Computed values

## Zr4GeC2P (space group P-6m2)
r2SCAN meta-GGA results
formation enthalpy: -1.11 eV per atom

## NbWMo4 (space group P3m1)
DFT (PBEsol) results
average volume per atom: 15.7 Å³/atom